SevenNet-l3i5 (machine-learned potential) predicts that a neutral missing Co atom in Al3CoMn2 (P4/mmm) (24-atom cell, from the pure elements) has an E_form of 1.4 eV.
DFT (PBEsol) predicts that a (110)-oriented surface of HgCu2SiSe2Te2 (Fmm2) (5.9 Å film) has a theoretical band gap of 0.0 eV.